gas-phase ligand-exchange reaction CuI + Al(CH3)3 → Cu(CH3) + Al(CH3)2I; ωB97M-V//ωB97X-D3(BJ) (remark: not checked against measurements); ΔH_rxn at 298 K: 29.6 kJ mol⁻¹; reaction Gibbs energy Δ_rG at 100 °C and 1 bar: 27.6 kJ mol⁻¹; reaction Gibbs energy Δ_rG at 200 °C and 1 bar: 26.9 kJ mol⁻¹; reaction Gibbs energy Δ_rG at 300 °C and 1 bar: 26.2 kJ mol⁻¹; reaction Gibbs energy Δ_rG at 400 °C and 1 bar: 25.6 kJ mol⁻¹
Si(111) terminated with one H per outermost Si atom, etch step (*Si)2SiF2 + HCl(g) → (*Si)SiClF2 + *SiH (HCl breaking the Si-Si back bond; once the site has reacted with 1 HF), lateral cell area of 1.15 nm²; r2SCAN+rVV10; zero-point correction to the activation barrier from the adsorbed state: -0.07 eV; ΔZPE of the transition state relative to the separated reactants: -0.03 eV; zero-point vibrational energy correction to the adsorption energy before reaction: 0.04 eV; ZPE(product) − ZPE(separated reactants): 0.07 eV
AlH2(Me-amd) adsorbed on Ni(111), Me-amd: N,N'-dimethylacetamidinate; rev-vdW-DF2 (remark: some starts fell apart, so it may be short-lived); change in zero-point energy upon adsorption: 0.04 eV; sum of net atomic Bader charges over the adsorbate: 0.55 e; ΔΦ (after minus before adsorption) at one adsorbate per 0.85 nm²: -1.97 eV; harmonic ν_max of the adsorbate: 3066 cm-1
fcc aluminium, In substitutional; DFT-PBEsol (remark: this method missed its lab check); triply degenerate eigenvalue of the elastic dipole tensor (> 0 for dilatation of the crystal): 4.8 eV